adsorbed BH₂ on Rh(111) was studied in rev-vdW-DF2, where its net adsorbate charge (Bader partitioning of the electron density) equals 0.13 e, its ΔWF on adsorption, 1.01 nm² per adsorbate equals -0.02 eV and its highest harmonic vibrational frequency of the adsorbate equals 2500 cm⁻¹.
SiBr₄ adsorbate on a bare germanium (100) substrate, p(2×2) buckled-dimer surface (coverage 0.78 per nm², reacted: split into SiBr3 (on Ge) and Br (on Ge), 1 Br-Si bond opened) was studied in r2SCAN+rVV10 (remark: this method missed its lab check; other products may be lower), where its ΔE_ads, reactive, from the gas phase (exothermic < 0) equals -2.19 eV.
Within TASK on r2SCAN geometries, Si3Ge (P-4m2) with B on 1.56% of the Ge sites (1.9×10²⁰ cm⁻³) (ordered alloy, periodic array of neutral dopants, at the undoped r2SCAN lattice, no spin-orbit coupling) (remark: the same calculation in HSE06 missed its lab check) is found to have a calculated change in E_g on adding as many holes to the undoped host in jellium of 0.004 eV, an optical effective mass of the undoped host with the same number of holes in a jellium background of 0.287 m_e and an unscreened plasma energy E_p of the host crystal with the same hole density compensated by jellium instead of dopant ions of 0.952 eV.
The ligand transfer Cl* + Al(CH3)3 → CH3* + AlCl(CH3)2, which hands CH3 to a top Hf atom (originally bonded to 4 O and 3 Cl) on chlorinated monoclinic HfO2(-111), with 9.2 Cl per nm² (1.31 nm² cell) was studied in RPBE//r2SCAN+rVV10 (remark: r2SCAN+rVV10 missed its lab check on barriers; a lower path may exist; includes the strain of a crowded layer), where its energy barrier from the adsorbed state equals 1.52 eV, its E_TS relative to the separated reactants equals 1.65 eV and its overall barrier height with desorption, max(E_j − E_i) for state j after state i equals 1.65 eV.
interstitial O in amorphous In-Ga-Zn oxide (In:Ga:Zn = 1:3:2) (at a site where it rests at charge 0 as a peroxide ion, with O bonded to Ga at 1.87 Å, Zn at 2.03 Å, and O bonded to Zn at 2.13 Å, In at 2.20 Å) was studied in HSE06 (relaxed in HSE06) (remark: a learned potential made the glass; not checked against measurements, and a related check on crystals missed; one site in one model; includes a lasting rearrangement of the glass), where its effective U of the defect equals -0.86 eV.
Within GGA-PBEsol, wurtzite-type GaN with boron substituted on 16.7% of the cation sites ((0001) film, 0% biaxial strain, one Ga₄₀B₈N₄₈ SQS, single-domain) (remark: not checked against measurements; functionals disagree widely) is found to have a piezoelectric coefficient e33 of -0.34 C/m2.
Within ωB97M-V//ωB97X-D3(BJ), the breakup of the free negative ion InCl₂(OH)⁻ into InCl(OH) and Cl⁻ fragments (remark: not checked against measurements) is found to have an E_diss at 0 K of 2.24 eV.
the water-solvated [Co(SO₄)(H₂O)₅] complex (octahedral, quartet, ligand bound by 1 sulfuryl O; ligand, in any protonation state: sulfate) was studied in B3LYP-D4/C-PCM with no outer waters, where its bond length from Co to the ligand's sulfuryl O equals 2.071 Å, its r_min(Co–O_water) equals 2.129 angstrom and its longest Co–O(aqua) distance equals 2.142 angstrom.
C₂H₄/Ir(111) (surface cell area 1.03 nm²) was studied in rev-vdW-DF2, where its work function for an areal density of 6.8 adsorbates per nm² equals 4.49 eV and its q_Bader per adsorbate (average, 6.8 nm⁻²) equals -0.20 e.
Within r2SCAN on r2SCAN+rVV10 geometries, the reaction Si-O + NH3 → Si-NH2 + H-O of one molecule with one Si-O bond in amorphous Si₃₆F₈O₆₈ representing fluorosilicate glass (SiOF) with 7 at.% F (for one 1.61 Å bond between the attacked Si (bound to 1 F, 3 O) and the leaving O (bound to 2 Si, bond angle 135°), selected for a low-energy transition state) (remark: barely checked against measurements; the glass is a bond-switching model; probably about 0.2 eV too low, to judge by coupled cluster on molecules) is found to have an E_TS (vs. free gas + empty glass) of 0.89 eV.
Within r2SCAN+rVV10, the band of the bend of CH bonded to two C and Hf (mixed with the C-C stretch of CH bonded to two C and Hf; the 4th highest in wavenumber of 6 such; 2 modes per cell) at the reacting site after the step O-H* + HfCp(NMe2)3 → O-Hf(C5H5)(NMe2)2* + HNMe2 on α-cristobalite SiO2(101) with 4.9 single silanols per nm² (1.6 nm² cell) (remark: such values missed their lab check in r2SCAN+rVV10; the product may have lower forms) is found to have a harmonic vibrational frequency (intensity-weighted average) of 1034 cm⁻¹ and a harmonic band position after H → D exchange of 787 cm⁻¹.
Within transition-state theory with Eckart tunneling on PW6B95-D3(BJ)//ωB97X-D3(BJ) (ωB97X-V for some structures), the gas-phase oxygen atom transfer reaction Ru(C₆H₆) + N₂O → RuO(C₆H₆) + N₂ (remark: the same calculation in ωB97M-V missed its lab check on rates; needs a change of spin, so may be far slower; overstated, as the saddle lies below the reactants; a path in another spin may be far faster) is found to have a log10(k_∞/cm³ molecule⁻¹ s⁻¹) at 100 °C on the singlet surface of -13.5, a log10(k_∞/cm³ molecule⁻¹ s⁻¹) at 200 °C on the singlet surface of -13.6, a log10(k_∞/cm³ molecule⁻¹ s⁻¹) at 300 °C on the singlet surface of -13.6 and a log10(k_∞/cm³ molecule⁻¹ s⁻¹) at 400 °C on the singlet surface of -13.6.
MoO2Cl2 adsorbed on a full inhibitor layer of 1,2,4-triazole (bound by triazole → C2H2N3* + ½ H2; 5.6 per nm²) on pristine TiN(100) (1.78 nm² supercell) was studied in transition-state theory on rev-vdW-DF2//r2SCAN+rVV10 (remark: not checked against measurements; its electronic state is in doubt; with estimated vibrations), where its lg(k_des/s⁻¹), molecular desorption, T = 250 °C equals 11.6.
He hopping between interstitial positions in CaF2-type cobalt disilicide (path: the lowest for long-range travel) was studied in GGA-PBEsol (remark: not checked against measurements), where its lowest principal value of the elastic dipole difference, saddle point minus orientation-averaged ground state (positive = expansive) equals 7.7 eV, its ΔP_2 (ΔP_1 ≤ ΔP_2 ≤ ΔP_3), principal values of the saddle-point elastic dipole minus the orientation-averaged ground-state dipole, positive = expansive equals 8.2 eV and its largest principal value of the saddle-point elastic dipole tensor relative to the orientationally averaged ground-state dipole tensor (positive for lattice expansion) equals 10.8 eV.
Within HSE06 on r2SCAN geometries, a Zn atom (neighbours O at 1.87, 1.89, 2.09 and 2.12 Å; nearest metal In at 2.93 Å; 2.89 Å from the defect) at interstitial H (charge +1; as a hydroxyl; nearest metals In at 2.8 Å, Zn at 2.9 Å, In at 3.0 Å, Zn at 3.0 Å and In at 3.1 Å) in InGaZnO₄ in a low-density amorphous state at 5.24 g/cm³ (remark: such values missed their lab check; a learned potential made the glass; includes a lasting rearrangement of the glass; the sign means little, as η is near 1) is found to have a C_Q(⁶⁷Zn) of -33.0 MHz and a η (EFG) of 0.85.
a shorted parallel-plate capacitor made of (0001)-oriented WZ AlN and (111)-oriented, tantalum-terminated TaC electrodes (8-cation-layer monodomain film, abrupt interfaces, NaCl-type TaC strained to match) was studied in RPBE on r2SCAN+rVV10 geometries (remark: the same calculation in HSE06 missed its lab check), where its electron Schottky barrier height with polarization pointing away from the interface equals 2.30 eV, its n-type Schottky barrier with polarisation pointing towards the interface equals 1.52 eV, its hole SBH at the interface on the tail side of the polarization vector equals 2.01 eV and its hole barrier Φ_h at the interface with positive bound polarization charge equals 2.79 eV.
atomic F adsorbed on Al-terminated θ-CuAl2(001) precovered with 10.9 F per nm² (surface cell area 1.46 nm²) was studied in rev-vdW-DF2 (remark: the surface itself rearranges; the layer has a lower arrangement that the search missed; the search may have missed a lower arrangement of the layer; may include a further rebuilding of the surface), where its shortest F-Al distance (adsorbate F, surface Al) equals 1.80 angstrom.
Within GGA-PBEsol, calcium- and hafnium-codoped wurtzite Al₀.₆₇Sc₀.₃₃N, with 2.08% and 2.08% of cation sites occupied, respectively (zero external stress, single Al₃₀Sc₁₆HfCaN₄₈ SQS cell, concerted ferroelectric switching via layered hexagonal geometry) (remark: not checked against measurements) is found to have a polarization switching barrier of 49.1 meV per formula unit, a relative energy of the reversed state (initial state = 0, dopants not redistributed) of 7.3 meV per formula unit and a ferroelectric polarization P_s along c, half of the total reversal 2P_s of 104.3 μC/cm².
Within scalar-relativistic MP2, an isolated neutral N–Kr atom pair (lowest state found, E(AB) − E(A) − E(B)) (remark: not checked against measurements) is found to have an interatomic potential at 2.8 Å of 0.130 eV, an interatomic potential at 3 Å of 0.050 eV and an interatomic potential at 3.25 Å of 0.008 eV.
Tricarbonyl(trimethylenemethane)ruthenium adsorbed on a full inhibitor layer of CF3COOH (bound by CF3COOH → C2O2F3* + ½ H2; 6.1 per nm²), less one molecule per cell, on bare (111) face of copper (1.48 nm² supercell) was studied in r2SCAN+rVV10, where its d_min(H_molecule–F_inhibitor) equals 2.44 angstrom, its z(Ru, precursor) − z(top heavy atom, undisturbed layer) equals 2.0 angstrom and its Bader net charge of the adsorbate equals 0.03 e.
Tc on Ga's site in wurtzite GaN (net spin 2 μB at charge +2 and 1 μB at charge +1) was studied in HISS (remark: such barriers missed their lab check, and real ones can be far lower), where its Marcus barrier for conduction-band electron capture by the +2 charge state equals 1.33 eV, its classical hole trapping barrier from configuration-coordinate potential energy curves, defect charge +1 before capture equals 0.53 eV and its Marcus barrier for valence-band hole capture by the +1 charge state equals 0.49 eV.
Within rev-vdW-DF2, CHCHO(ads) → HCO(ads) + CH(ads) on W(110) (remark: not checked against measurements) is found to have a ΔE of reaction with adsorbates at infinite separation of -0.85 eV.
Within harmonic transition-state theory on optB88-vdW//rev-vdW-DF2, the reaction Ru(chd)(CO)3* → Ru(chd)(CO)2* + CO* on Ru(10-15) (chd: 1,3-cyclohexadiene) (remark: the same calculation in rev-vdW-DF2 missed its lab check on barriers; it probably has a faster way to split) is found to have a log10 of the forward rate coefficient in s⁻¹ at 200 °C of 12.3, a log10 of the forward rate coefficient in s⁻¹ at 300 °C of 12.5, a log10 of the forward rate coefficient in s⁻¹ at 400 °C of 12.6, a log10 k_b (s⁻¹ per site, unit coverages) at 300 °C of -4.7 and a log10 of the reactive sticking probability at 300 °C of 0.0.
Within r2SCAN+rVV10, t-Hf₀.₅Zr₀.₅O₂:Sc (P42/nmc) with 6.25% Sc on the cation sublattice and 1.56% charge-compensating V_O on the O sublattice (zero pressure, one Hf₁₅Zr₁₅Sc₂O₆₃ SQS) (remark: not checked against measurements) is found to have a B_VRH of 181 GPa and an isotropic aggregate shear modulus, (G_V + G_R)/2 of 62 GPa.
Within harmonic transition-state theory on rev-vdW-DF2, the reaction Al(CH3)2Br* → Al(CH3)2* + Br* on Al-terminated Al3Ti(110) (remark: this method missed its lab check on barriers; only an estimate, as no saddle converged) is found to have a log10 k_b (s⁻¹ per site, unit coverages) at 300 °C of 12.3 and a log10 of the reactive sticking probability at 300 °C of 0.0.
The reaction O-[C4H12NSi]* + Ru(EtCp)2 → O-Ru(EtCp)* + [C4H12NSi]EtCp* (Ru(EtCp)2 = bis(ethylcyclopentadienyl)ruthenium) at a full inhibitor layer of bis(dimethylamino)dimethylsilane (bound by SiMe2(NMe2)2 + H* → SiC4H12N* + C2H7N; 2.0 per nm²) on a-TiO₂ (4.1 OH/nm²) (supercell area 1.46 nm², p_gas = 10 Pa) was studied in transition-state theory on rev-vdW-DF2//r2SCAN+rVV10 (remark: not checked against measurements; one patch of a glass that a learned potential made; with estimated vibrations), where its lg(k/s⁻¹) for the reaction starting from the adsorbed state, 250 °C equals -19.5.
Within ωB97M-V//ωB97X-D3(BJ), the electron-induced loss of a singly charged bromine cation from gas-phase TeO₂Br₂ leaving neutral TeO₂Br and 2 free electrons (remark: not checked against measurements) is found to have a thermodynamic threshold energy at 0 K of 13.33 eV.
Rh(cyclo[CCHCHCHCH])(C2H4)2 adsorbed on Si-terminated MnP-type RhSi(011) (axes b < a < c) was studied in rev-vdW-DF2 (remark: this method missed its lab check), where its formation energy E_f with respect to solid rhodium and gaseous CH₄ and H₂ equals 8.67 eV.
The reaction SiCl3* → SiCl2* + Cl* (decomposition of an adsorbed fragment; the group's Cl moves to a surface Si atom that is two bonds from its site, and its Si atom bonds to a surface Ge atom that is two bonds from its site) at the two atoms of one dimer (Si-SiCl3 and Si-Cl) on otherwise clean Si0.5Ge0.5(001)-2×1, strained to the lattice of Si (−2.0%) (2.36 nm² cell) was studied in transition-state theory on RPBE//r2SCAN+rVV10 (remark: r2SCAN+rVV10 missed its lab check on barriers; a state with two lone dangling bonds may have a lower, spin-polarized form; one random arrangement of the alloy; the reference surface relaxed to a lower form), where its log10 of k in 1/s for the activated step at a temperature of 400 °C equals 7.9, its log10 of k in 1/s for the activated step at a temperature of 600 °C equals 9.1, its log10 of k in 1/s for the activated step at a temperature of 800 °C equals 9.9 and its log10 of k in 1/s for the activated step at a temperature of 1000 °C equals 10.4.
Within CCSD(T)//ωB97X-D3(BJ), gaseous SiF3(OSiH3) (name: trifluoro(siloxy)silane) (remark: not checked against measurements) is found to have an ionization energy without geometry relaxation of 12.51 eV and an ionization energy (adiabatic) of 11.33 eV.
Within r2SCAN+rVV10, the reaction O-[C3H9Si]* + MoCl5 → O-MoCl4* + [C3H9Si]Cl at a full inhibitor layer of (dimethylamino)trimethylsilane (bound by SiMe3(NMe2) + H* → SiC3H9* + C2H7N; 3.0 per nm²), less one molecule per cell, on hydroxylated m-ZrO₂(1̄11) slab carrying 4.5 bridging OH per nm² (1.33 nm² supercell) (remark: an unconfirmed saddle; other bonds change too) is found to have a Bader charge of the reacting O atom at the transition state of -1.02 e, a Bader charge of the reacting Si atom at the transition state of 2.93 e, a Bader charge of the reacting Mo atom at the transition state of 2.22 e and a Bader charge of the reacting Cl atom at the transition state of -0.62 e.
dissociative electron capture by gaseous SiH(NH₂) to form the SiH⁻ anion and neutral NH₂ was studied in r2SCAN-D4//ωB97X-D3(BJ) (remark: not checked against measurements), where its thermodynamic threshold energy at 0 K equals 2.89 eV.